Calculated properties

Task: estimate the DFT-HSE06 result for rhombohedral Cs1 Ir1 Se2 (space group R3m).
Answer: calculated direct band gap 2.182 eV

Task: estimate the SCAN result for BaAg2SiS4 (space group I222).
Answer: directional harmonic mean hole mass ⟨1/mh*⟩⁻¹ 0.456 m_e